According to r²SCAN, bismuth substituting for scandium (BiSc) (15-fold site) in Sc5Si3 (scandium silicide) in P63/mcm, No. 193 (1 out of 20) has a substitution energy of 2.0 eV.

At the WC level, Al substituting for Mo in Mo2Ga2C in P63/mmc (1 in 16) (remark: doubtful: it includes the strain energy of another functional's geometry) shows a substitution energy of 1.0 eV.

According to PET-OMAD-S (machine-learned potential), boron substituting for carbon (BC) in C1 Mg1 Sb1 Sc2 in P2/m, No. 10 (1 out of 6) has a substitution energy of 0.8 eV.

According to GGA-PBEsol, chlorine substituting for selenium (ClSe) (next to 6 Sn) in SrSn2Se3 (strontium tin selenide) in P-3m1, No. 164 (1 out of 12) has a substitution energy of 0.2 eV.

At the MACE-MPA-0 (machine-learned potential) level, Cd substituting for Cu in AgCu2I4 in P-42m (1 in 8) shows a substitution energy of -1.3 eV.

At the r²SCAN level, gallium substituting for silicon (GaSi) (next to 1 Ge, 4 Mo, 4 Si and 1 W) in Ge3 Mo1 Si3 W2 in Fmm2, No. 42 (1 out of 12) shows a substitution energy of 0.5 eV.

At the rVV10 level, chlorine substituting for selenium (ClSe) (next to 1 Sn and 2 Zr) in S2 Se2 Sn1 Zr1 in C2/m, No. 12 (1 out of 8) (remark: doubtful: it relaxed to a cell whose proportions differ from the given one's by over 8%) shows a substitution energy of -1.7 eV.

At the BEEF-vdW level, zirconium substituting for hafnium (ZrHf) in Hf3Si (hafnium silicide) in Pm-3n, No. 223 (1 out of 24) (remark: doubtful: it includes the strain energy of another functional's geometry) shows a substitution energy of -0.2 eV.

According to DFT-LDA, tantalum substituting for niobium (TaNb) (site 2 of 2) in Nb3SnS6 (niobium tin sulfide) in P6322, No. 182 (1 out of 12) (remark: doubtful: it includes the strain energy of another functional's geometry) has a substitution energy of 0.0 eV.

At the PET-OMat-S (machine-learned potential) level, nickel substituting for rhodium (NiRh) in C15 LuRh2 (1 out of 16) shows a substitution energy of 0.2 eV.

According to PET-MAD-S 1.6 (machine-learned potential), germanium substituting for silicon (GeSi) (site 4 of 8) in ordered Hf0.375Ti0.625Si in Pm, No. 6 (1 out of 16) has a substitution energy of 0.4 eV.

At the HSE level, lithium substituting for aluminum (LiAl) in scandium aluminate perovskite in Pnma, No. 62 (1 out of 8) (remark: doubtful: the cell isn't fully relaxed) shows a substitution energy of 8.4 eV.

At the r²SCAN level, Be substituting for Si (site 3 of 3) in BaSi2 in Pnma (1 in 16) shows a substitution energy of 2.1 eV.

According to r²SCAN, gallium substituting for indium (GaIn) (site 1 of 3) in In6AlSb7 (indium aluminum antimonide) in I-4m2, No. 119 (1 out of 12) has a substitution energy of 0.1 eV.

According to GGA-PBEsol, zinc substituting for silver (ZnAg) (site 1 of 3) in Sr-Mg-Ag compound SrMg2Ag9 in C2/m, No. 12 (1 out of 27) has a substitution energy of -0.3 eV.

At the rev-vdW-DF2 level, arsenic substituting for oxygen (AsO) (site 2 of 3) in O4 S3 Y4 in Amm2, No. 38 (1 out of 12) (remark: doubtful: it includes the strain energy of another functional's geometry) shows a substitution energy of 8.6 eV.